First-principles data

GeHfNi (space group Pnma), r²SCAN geometry, b < a < c setting by r2SCAN+SOC + Boltzmann transport with a constant relaxation time (remark: the same calculation in r2SCAN missed its lab check on Hall coefficients for a constant mean free path; so anisotropic that a polycrystal's value can lie far from the mean) -> ordinary weak-field Hall coefficient at 295 K (negative if electron-like) (field along a) -141 ×10⁻¹⁰ m³/C, ordinary weak-field Hall coefficient at 295 K (negative if electron-like) (field along b) 34.9 ×10⁻¹⁰ m³/C, ordinary weak-field Hall coefficient at 295 K (negative if electron-like) (field along c) 118 ×10⁻¹⁰ m³/C, ordinary weak-field Hall coefficient at 295 K (negative if electron-like) (averaged over directions) 4.16 ×10⁻¹⁰ m³/C
amorphous ZrO2 network, reaction Zr-O + H2O → Zr-OH + H-O of one molecule with one Zr-O bond, scission of a representative 2.02 Å bond, with 7 O around the attacked zirconium and 3 Zr around the leaving oxygen, whose other bonds lie 107° and 145° from it by r2SCAN+rVV10 (remark: this method missed its lab check on reaction energies; a learned potential made the glass; other bonds change too; the search is unsure in glasses with a metal; the attacked bond doesn't fully break) -> free energy of reaction (each gas at 1 bar, 25 °C) 0.97 eV, free energy of reaction (each gas at 1 bar, 400 °C) 1.64 eV, free energy of reaction (each gas at 1 bar, 900 °C) 2.49 eV
germanium, carbon in an interstitial position, spin-polarized, total moment 0 μB at charge state 0 and 1 μB at charge state -1 by HISS (remark: the spin is unsure; a lower electronic state was found; such values missed their lab check) -> relaxation energy (charge 0, from the geometry of charge -1) 1.06 eV, relaxation energy (charge -1, from the geometry of charge 0) 0.21 eV
Sn at the symmetric (10-11)[1-210] tilt GB in Ru (hcp), taking the place of ruthenium atoms, 7.6 solute atoms per square nanometre by LAK + Landauer transport (remark: the same calculation in r2SCAN missed its lab check on pure metals' clean boundaries; may not be converged) -> specific resistance added to the clean boundary's 0.994 fΩ m², specific resistance 1.28 fΩ m², mean electron reflection probability 67.6 %, Landauer conductance per area 0.5273 ×10¹⁵ S/m²
wurtzite-type AlN with magnesium substituted on 8.33% and titanium on 8.33% of the cation sites, (0001) layer biaxially strained by -3%, one quasi-random Al40Mg4Ti4N48 structure, one polar domain by r2SCAN+rVV10 (remark: not checked against measurements) -> elastic constant C11 417 GPa, elastic constant C12 182 GPa, elastic constant C13 121 GPa, elastic constant C33 399 GPa, elastic constant C44 96 GPa
amorphous In-Ga mixed oxide with a molar In-to-Ga ratio of 1:1, Ga atom (bonded to 4 O; 2.46 Å from the defect) at interstitial H (charge -1; as a hydroxyl; nearest metals Ga at 2.4 Å, Ga at 2.5 Å, Ga at 2.5 Å, Ga at 2.8 Å and In at 2.9 Å) by r2SCAN (remark: such values missed their lab check; a learned potential made the glass; it may ionize in a larger cell; metals trap two of the electrons, and in HSE06 such forms are almost never as stable as charge +1; includes a lasting rearrangement of the glass) -> quadrupole coupling C_Q of ⁷¹Ga 16.5 MHz, field-gradient asymmetry η 0.44
NiI(ads) on the mixed Ni–Si termination of NiSi(010) (unit cell edges b < a < c) by rev-vdW-DF2 (remark: this method missed its lab check) -> formation energy (against Ni(s), HI(g) and H2(g)) -2.17 eV
CH3CH2CH2 adsorbed on the Hf/N-terminated HfN(100) surface by RPBE//rev-vdW-DF2 (remark: the same calculation in rev-vdW-DF2 missed its lab check; the program warned about an electronic state) -> formation energy (against CH4(g) and H2(g)) 2.07 eV
Ti/Si(100)-p(2×2) (single adatom, clean surface with buckled dimers) by HSE06+D3(BJ)//r2SCAN+rVV10 (remark: the same calculation in r2SCAN+rVV10 missed its lab check on metal adatoms; D3's coefficients switch near this geometry) -> adsorption energy from the free atom (negative if bound) -4.525 eV
AlHF2 adsorbed on the Al-terminated Al3Ti(110) surface by optB88-vdW//rev-vdW-DF2 (remark: the same calculation in rev-vdW-DF2 missed its lab check) -> adsorption energy (negative if bound) -1.86 eV, formation energy (against Al(s), HF(g) and H2(g)) -4.36 eV
H3PO4 attack on Ge(GeH3)3–OH (molecular model of germanium) in water with cleavage of the Ge–O bond, 3 extra explicit H2O, [etchant] = 1 M, associative pathway by ωB97M-V/C-PCM//B3LYP-D4 (remark: this method missed its lab check; no saddle was found, so a constrained structure stands in for it) -> Gibbs energy of the first transition state relative to the separated reactants (Ge-O forms, 25 °C) 69.7 kJ/mol
amorphous In-Ga-Zn oxide (In:Ga:Zn = 5:1:3), O atom (bonded to 2 In and 2 Zn; 3.77 Å from the defect) at an O vacancy holding one H (charge +1; as H on metal; the missing O was bonded to 1 Ga and 2 Zn; nearest metals Ga at 1.8 Å, Zn at 2.0 Å, Zn at 2.3 Å, Zn at 2.9 Å and Zn at 3.2 Å) by LAK on r2SCAN geometries (remark: such values missed their lab check; a learned potential made the glass) -> quadrupole coupling C_Q of ¹⁷O 0.72 MHz
Ta(NMe2)5 adsorbed on dried amorphous SiO2, with strained, exposed Si and 1.4 free OH per nm², molecular adsorption, coverage 0.69 nm⁻² by rev-vdW-DF2//r2SCAN+rVV10 (remark: the same calculation in r2SCAN+rVV10 missed its lab check; one small patch, and a learned potential made the glass; the surface is metastable, as it has a lower form; at best metastable, as a reacted form is lower in r2SCAN+rVV10) -> adsorption energy (negative if bound) -1.42 eV
bare Rh(111), C atom (in C2H5Ga; bonded to 2 H, C and Ga) of reacted GaEt3 (split into C2H5Ga (on Rh) and 2 × C2H5 (on Rh)), coverage 1.01 per nm² by PBEsol ΔSCF on r2SCAN+rVV10 geometries (remark: not checked against measurements; other products may be lower) -> core-level C 1s binding-energy shift (relative to C bonded to 2 H, C and Ga in gaseous GaEt3, after adding the adsorbate-free surface's work function) -0.34 eV
amorphous Al2O3 surface at a coverage of 7.2 OH per nm², Cl atom (bonded to Hf; accepting 3 H bonds from O) of intact adsorbed HfCp2Cl2, surface coverage 0.90 nm⁻² by PBEsol ΔSCF on r2SCAN+rVV10 geometries (remark: not checked against measurements; one small patch, and a learned potential made the glass; the surface is metastable, as it has a lower form) -> core-level Cl 2p3/2 binding-energy shift (relative to Cl bonded to Hf in gaseous HfCp2Cl2) -0.80 eV
the reaction SiHF2* → SiHF* + F* on Ni-terminated δ-Ni2Si(100) (axes b < a < c) by harmonic transition-state theory on rev-vdW-DF2 (remark: this method missed its lab check on barriers) -> log10 of the forward rate constant in s⁻¹ (200 °C) 2.1, log10 of the forward rate constant in s⁻¹ (300 °C) 3.9, log10 of the forward rate constant in s⁻¹ (400 °C) 5.2, log10 of the backward rate constant in s⁻¹ (300 °C, per site at unit coverages) 9.6
the aqueous cleavage of the Si-O bond of SiF3-OPO(OH)2 (a cluster model of phosphosilicate glass) by F⁻, 3 further explicit waters, etchant at 1 mol/L, associative path by r2SCAN-D4/SMD//B3LYP-D4 (remark: this method missed its lab check; no saddle was found, so a constrained structure stands in for it) -> Gibbs energy of the first transition state relative to the separated reactants (Si-O forms, 25 °C) -31.7 kJ/mol
one Ca atom on free-standing monolayer h-BN with a four-atom hole (one B and its three neighbours) by rev-vdW-DF2 on r2SCAN+rVV10 geometries (remark: the same calculation in r2SCAN+rVV10 missed its lab check) -> binding energy (at its deepest site, against the free atom, positive if bound) 1.10 eV, energy relative to the free atom (at the transition state for passing through) -0.68 eV, energy relative to an adatom on the pristine sheet (at its deepest site) -0.90 eV, energy relative to an adatom on the pristine sheet (at the transition state for passing through) -0.48 eV
zinc-blende GeSi, iron atom occupying a germanium lattice site, ordered configuration, -1 charge state, spin moment 1 μB, carrier scattering excluded, defect density 1e20 cm⁻³ by r2SCAN + T-matrix and Boltzmann transport (remark: this method missed its lab check on dopants that give free carriers; leaves out scattering by the defect's spin or reorientation; rough, as its electronic state depends on the k-points; the real, disordered material conducts heat much less well) -> lattice thermal conductivity at 300 K (with only the defect's mass change) 118 W/(m K), lattice thermal conductivity at 300 K (with only the defect's force-constant change) 30.2 W/(m K)
Be2Nb3 (space group P4/mbm), r2SCAN lattice parameters and atomic positions by r2SCAN + Boltzmann transport with a constant mean free path (remark: not checked against measurements) -> transverse orbital magnetoresistance Δρ/ρ (averaged over three axes, with field times mean free path at 100 T nm) 1.9 %, transverse orbital magnetoresistance Δρ/ρ (averaged over three axes, with field times mean free path at 1000 T nm) 42 %, longitudinal orbital magnetoresistance Δρ/ρ (averaged over three axes, with field times mean free path at 100 T nm) 0.59 %, longitudinal orbital magnetoresistance Δρ/ρ (averaged over three axes, with field times mean free path at 1000 T nm) 10 %
molybdenum monocarbide (space group P-6m2), interstitial hydrogen diffusion by PBEsol on rescaled r2SCAN geometries (remark: not checked against measurements; the barrier along one axis is at rougher settings; one hop wasn't confirmed by a DFT saddle, so a barrier may be higher) -> migration barrier for diffusion along [001] (without zero-point energy) 0.33 eV, migration barrier for diffusion along [001] (with zero-point energy from r2SCAN) 0.22 eV
AlN(0001) surface terminated by NH2 on three quarters of the top Al and by NH3 on the remaining quarter, reaction N-H* + Mo(MeCp)(CO)2(NO) → N-Mo(CO)2(NO)* + MeCpH (Mo(MeCp)(CO)2(NO) = dicarbonyl(methylcyclopentadienyl)(nitrosyl)molybdenum), simulation cell cross-section 1.00 nm² by r2SCAN+rVV10 (remark: not checked against measurements; the gaseous product is hardly bound there; the polar slab has an unscreened field) -> reaction energy (from the separated reactants to the adsorbed products) 2.03 eV
CH3CCC(CH3)O adsorbed on Mo(110) by optB88-vdW//rev-vdW-DF2 (remark: the same calculation in rev-vdW-DF2 missed its lab check) -> adsorption energy (negative if bound) -4.81 eV, formation energy (against CH4(g), H2O(g) and H2(g)) 2.53 eV
tetragonal perovskite lead titanium oxide, magnesium in an interstitial position by DD-RSH-CAM (remark: a lower state may be missing; this method missed its lab check on levels) -> zero phonon line (hole capture at charge +1) 2.69 eV, relaxation energy (hole capture at charge +1) 1.12 eV, mean phonon energy (hole capture at charge +1) 81 meV, lower bound on the Huang Rhys factor (hole capture at charge +1) 13.9, classical barrier to nonradiative capture (hole capture at charge +1) 0.55 eV, emission peak if radiative (hole capture at charge +1) 1.57 eV